According to PET-MAD-S 1.6 (machine-learned potential), ordered In0.125Ga0.125Al0.75N (Pm) (-1.2% uniaxial strain along [010]) has an energy relative to the unstrained structure of 1.578 meV/atom and a tension-positive uniaxial stress of -3.774 GPa.
According to DFT-PBEsol, A15 triniobium aluminide (Pm$\bar{3}$n) has a mean atomic volume of 17.0 Å³/atom.
According to PBE+D3(BJ), AuSbPCl (P3m1) (in the unit cell of AuSbAsCl) (remark: doubtful) has a density of states N(E) averaged over approximately E$_F$ ± 0.2 eV of 0.389 states/eV per atom.
According to PBE0, CdZnSeTe (P3m1) has a theoretical min. direct gap of 1.194 eV.
According to DFT-PBE, Ni$_3$Cu$_3$Sn$_2$ (Pm) (uniaxially strained by -3% along [100]) has an a-axis lattice constant of 4.421 angstrom, a unit cell dimension b of 4.357 angstrom, a length of lattice vector c of 5.656 angstrom, a ρ of 9.208 g/cm³, a mean nearest-neighbor separation of 2.565 angstrom and a shortest Cu–neighbor distance in the first coordination shell of 2.538 angstrom.
At the DFT-r2SCAN level, niobium dioxide (I4$_1$/amd) (-0.5% (001) biaxial strain) shows a density of states N(E) averaged over approximately E$_F$ ± 0.2 eV of 0.232 states/eV per atom, an energy relative to the unstrained structure of 1.334 meV/atom and a mean in-plane stress σ$_∥$ (positive = tensile) of -3.751 GPa.
At the DFT-PBE level, PdAg$_3$Au$_2$Sn$_2$ (Pm) shows a shortest Ag–neighbor distance in the first coordination shell of 2.905 angstrom and a maximum distance from Ag to its first-shell neighbors of 3.075 angstrom.
At the DFT-PBE level, ordered InP$_{0.25}$As$_{0.75}$ (R3m) (remark: doubtful) shows a single-crystal elastic constant C44 of 22.78 GPa, a Poisson's ratio ν$_H$ in the Hill approximation of 0.289, an empirically estimated Vickers hardness of 3.763 GPa, a polycrystalline longitudinal sound velocity of 4.038 km/s, a shear sound speed (polycrystalline) of 2.200 km/s and a Debye temperature from elastic constants of 238.3 K.
According to DFT-PBEsol, InAlSbAs (Pmm2) has a ρ of 4.944 g/cm³, a mean nearest-neighbor separation of 2.581 angstrom, an a-axis lattice constant of 4.296 angstrom, a unit cell dimension b of 4.338 angstrom, a length of lattice vector c of 6.101 angstrom and a mean bond length between the Sb site and its 4 nearest neighbours of 2.710 angstrom.
According to DFT-PBE, YInN2 (P4/nmm) (+0.75% biaxial strain in the (001) plane) has an a-axis lattice constant of 3.469 angstrom, a length of lattice vector c of 9.364 angstrom, a ρ of 6.829 g/cm³, a mean nearest-neighbor separation of 2.292 angstrom, a shortest N–neighbor distance in the first coordination shell of 2.231 angstrom and a maximum distance from N to its first-shell neighbors of 2.454 angstrom.
According to DFT-PBEsol, KH$_2$PO$_3$Te (Cm) has a conduction-band effective mass of 0.60 m_e.
According to DFT-PBEsol, BAl$_3$Sb$_4$ (Pmm2) has an a-axis lattice constant of 3.953 angstrom, a unit cell dimension b of 5.358 angstrom, a length of lattice vector c of 9.589 angstrom, a ρ of 4.733 g/cm³, a mean nearest-neighbor separation of 2.537 angstrom and a shortest Sb–neighbor distance in the first coordination shell of 2.248 angstrom.
According to optB88-vdW, PtPdGe$_2$ (Pmn2$_1$) (P = 7.5 GPa) has a density of states N(E) averaged over approximately E$_F$ ± 0.2 eV of 0.256 states/eV per atom.
At the DFT-PBE level, CdSnSTe (P4/mmm) shows a density of states N(E) averaged over approximately E$_F$ ± 0.2 eV of 0.174 states/eV per atom and a mean Fermi speed of 7.397 10⁵ m/s.
According to DFT-PBEsol, tetragonal Ba122 (I4/mmm) (ε$_{biax}$ = +3% in the (001) plane, all other strains zero) has a density of states N(E) averaged over approximately E$_F$ ± 0.2 eV of 0.560 states/eV per atom, an energy relative to the unstrained structure of 21.51 meV/atom and a mean in-plane stress σ$_∥$ (positive = tensile) of 5.809 GPa.
At the DFT-PBE level, TiPdGe (P$\bar{6}$2m) (-0.5% (0001) biaxial strain) shows a density of states N(E) averaged over approximately E$_F$ ± 0.2 eV of 0.516 states/eV per atom, an energy relative to the unstrained structure of 0.517 meV/atom and a mean in-plane stress σ$_∥$ (positive = tensile) of -0.871 GPa.